HSE06 hybrid DFT gives a (100)-oriented surface of La₂Ni₂Ga [Cmmm, orthorhombic] (9.8 Å thick) (remark: doubtful: it includes the strain energy of another functional's geometry) a surface energy of 1.1 J/m².
r2SCAN meta-GGA predicts that the (010) surface of ScZr5Rh6 [Cmmm] (20.7 Å film) has a surface energy of 1.5 J/m².
PET-OMAD-S (machine-learned potential) predicts that the (10-10) surface of TiPdIn [P63/mmc] (8.0 Å film) has a surface energy of 1.7 J/m².
MACE-MPA-0 (machine-learned potential) predicts that the (11-20) surface of TlCrVI6 [P312] (10.6 Å film) has a surface energy of 0.1 J/m².
DFT (PBEsol) gives a (112̄0)-oriented surface of InSn₃ [P6̄m2, hexagonal] (4.9 Å thick) a surface energy of 0.5 J/m².
optB88-vdW predicts that a (110)-oriented surface of Cs₂TiF₆ [Fm3̄m, cubic] (12.7 Å thick) (remark: doubtful: it includes the strain energy of another functional's geometry) has a surface energy of 0.3 J/m².
r2SCAN meta-GGA predicts that a (110)-oriented surface of TiMnFePt [F4̄3m, cubic] (6.4 Å thick) (remark: doubtful: it includes the strain energy of another functional's geometry) has a surface energy of 2.1 J/m².
DFT (PBEsol) gives a (010)-oriented surface of ZrCoGe [Pnma, orthorhombic] (9.7 Å thick) a surface energy of 2.4 J/m².